With r²SCAN, we obtain for Ba4Zr2HfTiO12 (I4mm) (remark: doubtful) a hole effective mass (harmonic mean over directions) of 1.301 m0.
With PBEsol, we obtain for Al5P3As2 (R3m) a hole effective mass (harmonic mean over directions) of 0.340 m0, a Voigt–Reuss–Hill shear modulus of 43.13 GPa, an E_Hill of 109.8 GPa, a single-crystal elastic constant C11 of 146.9 GPa and a single-crystal elastic constant C12 of 52.26 GPa.